{"formula": "F-43m InAs(100) on I-42d CuInTe2(001), fit 2", "xc": "r2SCAN+rVV10", "remark": "not checked against measurements", "valence-band offset (InAs minus CuInTe₂) [eV]": -0.76, "conduction-band offset (InAs minus CuInTe₂) [eV]": -1.02}
{"formula": "Ta₂O₅(100)/MgCN₂(01-12) heterointerface", "xc": "r2SCAN+rVV10 with HSE06 band edges", "valence-band offset (Ta₂O₅ minus MgCN₂) [eV]": -2.14, "conduction-band offset (Ta₂O₅ minus MgCN₂) [eV]": -2.48}
{"formula": "AlGaAs₂(001) [zincblende (100)]/ZnSiAs₂(100) heterointerface, coincidence cell 4", "xc": "r2SCAN+rVV10 with dielectric-dependent hybrid r2SCAN band edges", "remark": "not checked against measurements", "valence-band offset (AlGaAs₂ minus ZnSiAs₂) [eV]": -0.18, "conduction-band offset (AlGaAs₂ minus ZnSiAs₂) [eV]": -0.09}
{"formula": "hexagonal CdS(10-10)/SiC(100) (F-43m) heterointerface", "xc": "r2SCAN+rVV10 with HSE06 band edges", "valence-band offset (CdS minus SiC) [eV]": -0.04, "conduction-band offset (CdS minus SiC) [eV]": -0.08}
{"formula": "CuGaO₂(01-12)/monoclinic Ga₂O₃(100) heterointerface", "xc": "r2SCAN+rVV10 with HSE06 band edges", "valence-band offset (CuGaO₂ minus Ga₂O₃) [eV]": 2.49, "conduction-band offset (CuGaO₂ minus Ga₂O₃) [eV]": 0.76}
{"formula": "NbRuSb(110)/BAs(110) heterointerface", "xc": "r2SCAN+rVV10 with HSE06 band edges", "valence-band offset (NbRuSb minus BAs) [eV]": -0.06, "conduction-band offset (NbRuSb minus BAs) [eV]": -0.83}
{"formula": "Cu₂ZnGeS₄(001)/YN(100) heterointerface", "xc": "r2SCAN+rVV10 with HSE06 band edges", "valence-band offset (Cu₂ZnGeS₄ minus YN) [eV]": -0.35, "conduction-band offset (Cu₂ZnGeS₄ minus YN) [eV]": 0.24}
{"formula": "R3m MoS2(0001) on F-43m SiGe(110)", "xc": "r2SCAN+rVV10 with HSE06 band edges", "valence-band offset (MoS₂ minus SiGe) [eV]": -0.40, "conduction-band offset (MoS₂ minus SiGe) [eV]": 0.00}
{"formula": "InSb(100)/trigonal La₂O₃(0001) heterointerface", "xc": "r2SCAN+rVV10 with HSE06 band edges", "valence-band offset (InSb minus La₂O₃) [eV]": 2.78}
{"formula": "P63mc InN(11-20) on F-43m GaAs(110)", "xc": "r2SCAN+rVV10", "remark": "this method missed its lab check", "valence-band offset (InN minus GaAs) [eV]": -0.61, "conduction-band offset (InN minus GaAs) [eV]": -1.47, "experimental value": "the interface of InN with GaAs: valence band offset 0.94 eV (in size, (111) face, InN on GaAs(111), type II, photoemission), conduction band offset 1.66 eV (in size, (111) face, InN on GaAs(111), type II, photoemission)"}
{"formula": "Li₂CN₂(101)/tetragonal BaTiO₃(110) heterointerface", "xc": "r2SCAN+rVV10 with HSE06 band edges", "valence-band offset (Li₂CN₂ minus BaTiO₃) [eV]": 0.95, "conduction-band offset (Li₂CN₂ minus BaTiO₃) [eV]": 2.58}
{"formula": "Ag₃AsS₄(010)/Rb₂P₃(111) heterointerface", "xc": "r2SCAN+rVV10 with HSE06 band edges", "valence-band offset (Ag₃AsS₄ minus Rb₂P₃) [eV]": -1.11, "conduction-band offset (Ag₃AsS₄ minus Rb₂P₃) [eV]": -0.87}
{"formula": "I-42d MgGeP2(110) on I-42d AgGaSe2(110), fit 2", "xc": "r2SCAN+rVV10", "remark": "this method missed its lab check", "valence-band offset (MgGeP₂ minus AgGaSe₂) [eV]": -0.14, "conduction-band offset (MgGeP₂ minus AgGaSe₂) [eV]": 0.72}
{"formula": "AlAs(110)/InGaAs₂(100) [zincblende (110)] heterointerface, coincidence cell 2", "xc": "r2SCAN+rVV10 with HSE06 band edges", "remark": "not checked against measurements", "valence-band offset (AlAs minus InGaAs₂) [eV]": -0.83, "conduction-band offset (AlAs minus InGaAs₂) [eV]": 0.59}
{"formula": "F-43m ZnSe(111)A on Pnma Ca2Si(001)", "xc": "r2SCAN+rVV10 with HSE06 band edges", "valence-band offset (ZnSe minus Ca₂Si) [eV]": -1.39, "conduction-band offset (ZnSe minus Ca₂Si) [eV]": 0.28}
{"formula": "Fm-3m Na2Se(111) on R-3 ScCl3(0001)", "xc": "r2SCAN+rVV10 with HSE06 band edges", "valence-band offset (Na₂Se minus ScCl₃) [eV]": 4.04, "conduction-band offset (Na₂Se minus ScCl₃) [eV]": 1.83}
{"formula": "InAs(110)/InGaAs₂(112) [zincblende (110)] heterointerface, coincidence cell 2", "xc": "DFT-HSE06", "remark": "not checked against measurements", "valence-band offset (InAs minus InGaAs₂) [eV]": -0.02, "conduction-band offset (InAs minus InGaAs₂) [eV]": -0.32}
{"formula": "R-3 ZnTiO3(10-14) on F-43m ZnTe(110)", "xc": "r2SCAN+rVV10 with HSE06 band edges", "valence-band offset (ZnTiO₃ minus ZnTe) [eV]": -2.97, "conduction-band offset (ZnTiO₃ minus ZnTe) [eV]": -0.25}
{"formula": "Ca₂SnO₄(010)/hexagonal GaN(0001)A heterointerface", "xc": "r2SCAN+rVV10 with HSE06 band edges", "valence-band offset (Ca₂SnO₄ minus GaN) [eV]": -1.24, "conduction-band offset (Ca₂SnO₄ minus GaN) [eV]": 0.04}
{"formula": "ZnTe(100)/CuAlTe₂(001) heterointerface, coincidence cell 3", "xc": "r2SCAN+rVV10", "remark": "not checked against measurements", "valence-band offset (ZnTe minus CuAlTe₂) [eV]": -0.43, "conduction-band offset (ZnTe minus CuAlTe₂) [eV]": -0.41}
{"formula": "Sr₂Nb₂O₇(010)/InGaAs₂(100) [zincblende (110)] heterointerface", "xc": "r2SCAN+rVV10 with HSE06 band edges", "valence-band offset (Sr₂Nb₂O₇ minus InGaAs₂) [eV]": -4.14, "conduction-band offset (Sr₂Nb₂O₇ minus InGaAs₂) [eV]": -0.65}
{"formula": "Cs₂GeF₆(111)/Si₂N₂O(110) heterointerface", "xc": "r2SCAN+rVV10 with HSE06 band edges", "valence-band offset (Cs₂GeF₆ minus Si₂N₂O) [eV]": -4.23, "conduction-band offset (Cs₂GeF₆ minus Si₂N₂O) [eV]": -2.09}
{"formula": "P42/mnm GeO2(100) on I4/mmm PbF4(001)", "xc": "r2SCAN+rVV10 with HSE06 band edges", "valence-band offset (GeO₂ minus PbF₄) [eV]": 1.17, "conduction-band offset (GeO₂ minus PbF₄) [eV]": 1.17}
{"formula": "NaO(10-10)/LiZnN(110) heterointerface", "xc": "r2SCAN+rVV10 with HSE06 band edges", "valence-band offset (NaO minus LiZnN) [eV]": -1.82, "conduction-band offset (NaO minus LiZnN) [eV]": 0.26}